PBEsol predicts that Na2ThAs2 (space group P-3m1) (remark: without LO-TO splitting) has a highest zone-center phonon frequency of 197 cm-1.